DFT results

We ran DFT-LDA on antipolar orthorhombic (Pbca) ZrO2 with In on 6.25% of the cation sites and compensating vacancies on 1.56% of the O sites (clamped to the polar phase's (111) plane at 0% biaxial strain, in its own lowest orientation, one quasi-random Zr30In2O63 cell) (remark: not checked against measurements) and found that its ΔE vs. polar Pca21 film is -10.4 meV per formula unit.
When tetragonal P42/nmc Hf0.5Zr0.5O2 with Sr substituting 3.12% of the cation sites and charge-compensating vacancies on 1.56% of the O sites (polar-phase (001) in-plane lattice, ε_∥ = -2%, this phase in its lowest-energy epitaxial orientation, single quasirandom Zr16Hf15SrO63 supercell) is calculated with DFT-LDA (remark: the same calculation in r2SCAN+rVV10 missed its lab check), the ΔE vs. polar Pca21 film is 19.2 meV per formula unit.
When Hf0.5Zr0.5O2 in the polar orthorhombic phase (space group Pca2_1, No. 29) with uncompensated V_O on 3.12% of O sites (polar-phase (111) in-plane lattice, ε_∥ = 0%, this phase in its lowest-energy epitaxial orientation, single quasirandom Hf16Zr16O62 supercell) is calculated with r2SCAN+rVV10 (remark: not checked against measurements), the ΔE vs. polar Pca21 film is 0.0 meV per formula unit.
When antipolar orthorhombic (Pbca) ZrO2 with Sn on 6.25% of the cation sites (clamped to the polar phase's (111) plane at 0% biaxial strain, in its own lowest orientation, one quasi-random Zr30Sn2O64 cell) is calculated with GGA-PBEsol (remark: not checked against measurements), the ΔE vs. polar Pca21 film is -9.0 meV per formula unit.